Computed values

With DFT (r2SCAN), we obtain for RhPO$_4$ in #62 a volume of 10.6 Å^3/atom.
With r2SCANh, we obtain for NaReN$_2$ in #187 a calculated min. direct gap of 2.70 eV, a calculated band-gap energy (incl. SOC) of 0.69 eV, a density of 9.48 g/cm^3 and an energy relative to competing phases of 12 meV per atom.
Calculations on CdGaON in #29 with DFT (r2SCAN) yield a lowest formation energy of an A$_B$ + B$_A$ antisite defect pair of 1.43 eV.
Calculations on Pd$_8$InB(0001) surface in #162 with RPBE yield an energy of carbon adsorption with the revised Perdew–Burke–Ernzerhof (RPBE) functional of 2.69 eV, a DFT-RPBE CH$_3$ adsorption energy of 1.12 eV and a C adsorption energy minus CH$_3$ adsorption energy (RPBE) of 1.57 eV.
Calculations on Co$_2$Mn$_4$O$_{11}$ in #2 with DFT (r2SCAN) yield a magnetization M of 0.00 Bohr magnetons per atom.
With the study of adsorption in HSE06 (starting from r2SCAN's structures), we obtain for MgAl$_2$SiP$_4$(102) surface in #121 (slab: large) (remark: at this coverage) a HSE06 ΔE$_{ads}$(H) of -0.13 eV.
Calculations on Y$_2$ZrO$_5$ in #62 with DFT (r2SCAN) yield a modulus of rigidity of 73 GPa and an elastic modulus of 188 GPa.
Experiment gives Lu2Te3 (Fddd) a density of 7.8 g/cm³ (orthorhombic, 298 K). With r2SCAN+D4, we obtain for Lu2Te3 in Fddd a density of 7.42 g/cm^3 and an energy relative to competing phases of -140 meV per atom.
Calculations on AlGaNi2Si in P3m1 with DFT (r2SCAN) yield a calculated band-gap energy of 0.00 eV.
Calculations on RbLaGeSeS$_3$ in #4 with r2SCAN+rVV10 yield a volume of 28.1 Å^3/atom.
With DFT (r2SCAN), we obtain for Ba$_6$Zr$_4$O$_{13}$ in #123 a B$_0$ of 105 GPa.
Calculations on Zr$_8$Pb$_5$C$_6$ in #187 with DFT (r2SCAN) yield a density of 8.70 g/cm^3, an energy relative to competing phases of 16 meV per atom, a crystal binding energy relative to isolated atoms of 6.29 eV/atom and a N(E$_F$) of 0.28 per eV per atom.
With MS2, we obtain for an interstitial H atom ($\mathrm{H_{i}}$) in PrNiB in #129 (remark: 4f moments left out) a Δμ$_{tot}$ of the cell upon incorporation of a single H atom of 0.00 μ_B.
With hybrid DFT (HSE06), we obtain for CaMgTe$_2$ in #166 a calculated min. direct gap of 3.24 eV and a calculated band-gap energy (incl. SOC) of 2.10 eV.
With DFT (r2SCAN), we obtain for an interstitial H atom ($\mathrm{H_{i}}$) in ErScNi in #26 (remark: 4f moments left out) an interstitial hydrogen binding energy of 0.88 eV, a partial atomic volume of a single added H atom of 1.5 Å^3 and a Δμ$_{tot}$ of the cell upon incorporation of a single H atom of 0.00 μ_B.
Calculations on K$_3$AlH$_6$ in #14 with HSEsol yield a volume of 14.9 Å^3/atom.